First-principles data

Fe2P2O7 in C2/m, (010) surface, 4.0 Å film / DFT-PBEsol / IP 4.85 eV